1. YCoSbO6 (P-1): r2SCAN+U+rVV10 ΔHf -2.0 eV/atom
2. SiTeSe (C2/c): r2SCAN+rVV10 ΔHf -0.3 eV/atom